{"formula": "indium boride (In9B)", "sg": "P21/m, monoclinic", "xc": "DFT-r2SCAN", "density [g/cm³]": 7.04, "cohesive energy [eV/atom]": 2.74, "states at Fermi level [per eV per atom]": 0.39}